Simulation summary

amorphous SiO2 with 4.1×10¹⁴ OH/cm², reaction O-H* + HfI4 → O-HfI3* + HI at a full inhibitor layer of trimethoxy(propyl)silane (bound by Si(nPr)(OMe)3 + H* → SiC5H13O2* + CH4O; 2.8 per nm²), cell footprint 1.45 nm², gas pressure set to 10 Pa by transition-state theory on HSE06-D3(BJ)//r2SCAN+rVV10 (remark: not checked against measurements; one patch of a glass that a learned potential made; the slab has a lower form; with estimated vibrations) → Arrhenius parameter E_a for the rate constant from the adsorbed state at 250 °C 1.61 eV, log10 of the first-order rate constant for reaction of the adsorbed species, in s⁻¹, at 250 °C -2.5, log10 of the reverse rate constant in s⁻¹ at 250 °C 12.5, log10 of the reaction probability at 250 °C -14.8